r2SCAN meta-GGA predicts that Rh₆NbZr [P6₃/mmc] has a mean atomic volume of 14.8 Å³/atom.